Computed values

Formula  Symmetry  Case  Functional  Remark  WF [eV]  measured
yttrium ruthenium indium germanide (Y<sub>3</sub>RuIn<sub>3</sub>Ge<sub>2</sub>)  P-62m  (10-10)-oriented surface, 6.3 Å thick film  r2SCAN  -  3.44  -
Co4PdNi  P-6m2  (11-20) surface, 5.1 Å film  BEEF-vdW  -  4.67  -
Sc-Ti-In compound ScTi<sub>4</sub>In<sub>5</sub>  P4/mmm  (110)-oriented surface, 8.5 Å thick film  r2SCAN+D3(BJ)  -  4.00  -
Sn<sub>2</sub>AsTe(11-20) surface  R-3m  8.4 Å thick film  r2SCAN  -  4.74  -
Fe (elemental iron)  -  (0001) film, thickness ≈ 8 Å, Ni substituted for the outermost Fe  LDA+SOC  -  5.23  -
Ta2CS2  -  sheet  r2SCAN+D3(BJ)-ATM  -  5.48  -
Zr-Al compound Zr<sub>5</sub>Al<sub>3</sub>  I4/mcm  (101)-oriented surface, 4.8 Å thick film  HSE06  -  3.70  Zr5Al3 (phase not stated): work function 3 eV (1550 K, approximate)
In<sub>2</sub>PSb(10-10) surface  P-3m1  3.4 Å thick film  TM  -  4.49  -
vanadium iron germanide (V<sub>4</sub>FeGe<sub>3</sub>)  I4/mcm  (100)-oriented surface, 9.4 Å thick film  BEEF-vdW  doubtful  4.61  -
Ru-Ir-Co compound RuIrCo<sub>3</sub>  Imm2  (010)-oriented surface, 5.3 Å thick film  HISS  doubtful  4.47  -
NiGeP<sub>3</sub>(010) surface  Cc  5.3 Å thick film  HSE06  -  4.59  -
Ti2PtCuAl2  P-6m2  (11-20) surface, 4.3 Å film  r2SCAN  -  4.69  -
TiCo2Al  Imm2  (100) surface, 4.6 Å film  PBEsol+SOC  -  4.22  -
tungsten molybdenum vanadium selenide (WMoVSe<sub>6</sub>)  Cm  sheet, 1 monolayer  LDA  -  5.68  -
Pt-Sn compound Pt<sub>2</sub>Sn  I4/mmm  (100)-oriented surface, 3.9 Å thick film  HSEsol  -  4.93  -
Ca4YSe5  I4/mmm  (110) surface, 11.6 Å film  r2SCAN  -  2.28  -
Mn-Pt-Ni compound Mn<sub>3</sub>Pt<sub>2</sub>Ni<sub>5</sub>  Pmmm  (110)-oriented surface, 6.3 Å thick film  LDA  -  5.02  -
Ti<sub>2</sub>GeN(11-20) surface  R-3m  9.0 Å thick film  PBEsol  -  3.43  -
barium iron rhodium arsenide (BaFeRhAs<sub>2</sub>)  I-4m2  (100)-oriented surface, 7.9 Å thick film  r2SCAN  -  3.60  -
Ca-Ir-Ni compound Ca<sub>2</sub>Ir<sub>2</sub>Ni  Immm  (100)-oriented surface, 8.7 Å thick film  PBEsol  -  3.35  -
Ca-Ag-In compound CaAg<sub>3</sub>In  I4mm  (100)-oriented surface, 10.3 Å thick film  PBEsol  -  3.71  -
FePtCu2  I-4m2  (100) surface, 5.5 Å film  r2SCAN  -  4.74  -
Mn<sub>2</sub>As (dimanganese arsenide)  -  (110) film, thickness ≈ 8 Å, Cu substituted for the outermost Mn  HISS  doubtful  4.68  -
Ti-Co compound TiCo<sub>3</sub>  -  (0001) film, thickness ≈ 8 Å, Ta substituted for the outermost Ti  LDA  -  5.03  -
Sc-Ru-Sn compound Sc<sub>2</sub>RuSn  P4/mmm  (110)-oriented surface, 4.5 Å thick film  r2SCAN  -  3.73  -
hafnium titanium silicide (HfTi<sub>3</sub>Si<sub>4</sub>)  Pmc2<sub>1</sub>  (110)-oriented surface, 8.3 Å thick film  r2SCAN+rVV10  -  3.81  -
La-Sc-Ag-Ga compound LaScAgGa  F-43m  (110)-oriented surface, 7.6 Å thick film  HISS  -  3.43  -
MnFe3Co2  Cmmm  (010) surface, 11.9 Å film  r2SCAN  -  4.76  -
W-Ni compound WNi<sub>2</sub>  Immm  (110)-oriented surface, 10.6 Å thick film  HSE06  -  5.10  -
calcium zinc germanide (CaZn<sub>3</sub>Ge<sub>2</sub>)  C2/m  (100)-oriented surface, 7.2 Å thick film  HSE06  doubtful  3.72  -
scandium aluminum germanide (ScAlGe)  -  (100) film, thickness: approx. 8 Å, indexing: ordered cell, substitution: Tl for outermost Al  HSE06  -  3.05  -
TiSiGe(010) surface  Fdd2  10.8 Å thick film  r2SCAN  -  3.97  -